{"compound": "Zr2Zn2GaAl", "space_group": "P-6m2, No. 187", "method": "PET-MAD-S 1.6 (machine-learned potential)", "softest optical mode frequency at q = 0 (negative if unstable) [cm⁻¹]": 20.21}
{"compound": "NbPd4(100) surface", "space_group": "I4/m, No. 87", "system": "d_slab = 9.4 Å", "method": "SevenNet-l3i5 (machine-learned potential)", "γ_surf [J m-2]": 1.85}
{"compound": "Zr3B4(010) surface", "space_group": "Immm, No. 71", "system": "d_slab = 8.8 Å", "method": "SOGGA", "remark": "doubtful: it includes the strain energy of another functional's geometry", "γ_surf [J m-2]": 3.39}
{"compound": "Ca2Ni3O8", "space_group": "C2/m", "method": "HSE06", "computed band gap [eV]": 2.42}
{"compound": "FeCu4S4", "space_group": "I-42m, No. 121", "method": "MACE-MPA-0 (machine-learned potential)", "volume per atom [Å³ per atom]": 16.7}
{"compound": "Mo5Se8Te2", "system": "scandium incorporated on the molybdenum sublattice (site 4 of 5) in a sheet, 20% Sc-doped", "method": "GGA-PBEsol", "work function φ [eV]": 5.29}
{"compound": "BaSrLa2V2O8", "space_group": "Amm2, No. 38", "method": "r²SCAN", "remark": "doubtful: the cell and its end members may not have kept one structure", "mixing energy relative to SrLaVO4 and BaLaVO4 in the Cmcm structure [meV/atom]": 3.956}
{"compound": "Hf3Rh3Ni2B", "space_group": "P-62m, No. 189", "system": "neutral nickel-on-hafnium antisite, pure-element reservoirs, 27-atom supercell", "method": "r²SCAN", "formation energy E_f [eV]": 2.39}
{"compound": "Cd8S7Se", "space_group": "Pmm2", "system": "neutral Cd vacancy (site 5 of 6), 32-atom cell, from the pure elements", "method": "HSE06", "remark": "doubtful: it includes the strain energy of another functional's geometry", "formation energy E_f [eV]": 4.83}
{"compound": "Ba2Cu6P3", "space_group": "P-62m", "system": "(10-10) surface, 6.7 Å film", "method": "r²SCAN", "DOS within ~0.2 eV of EF [states/eV per atom]": 0.248}
{"compound": "MoIr3Co2", "space_group": "P-1", "method": "GGA-PBEsol", "lattice parameter a [Å]": 2.677, "cell length b [Å]": 4.542, "lattice constant c [Å]": 7.005, "ρ [g/cm^3]": 16.69, "mean nearest-neighbour (NN) spacing [Å]": 2.600, "avg. distance from Mo to its 12 NNs [Å]": 2.622}
{"compound": "BaAu2VSe4(010) surface", "space_group": "I222, No. 23", "system": "d_slab = 7.8 Å", "method": "r²SCAN", "largest atomic spin magnetic moment [Bohr magnetons]": 1.179}
{"compound": "Sr3IrO6", "space_group": "P2_1/c, No. 14", "system": "neutral vacancy on the strontium sublattice (8-fold site), pure-element reservoirs, 40-atom supercell", "method": "optB88-vdW", "remark": "not the ground state; doubtful: it includes the strain energy of another functional's geometry", "formation energy E_f [eV]": 7.10}
{"compound": "ZrAuIn(11-20) surface", "space_group": "P6_3/mmc, No. 194", "system": "d_slab = 9.6 Å", "method": "r²SCAN", "γ_surf [J m-2]": 1.20}
{"compound": "GeSbSe3", "space_group": "R-3, No. 148", "method": "TASK", "average electron effective mass [m_0]": 0.18}
{"compound": "Ni2InBi", "space_group": "P-6m2, No. 187", "method": "GGA-PBEsol", "DOS within ~0.4 eV of EF [states/eV per atom]": 0.633}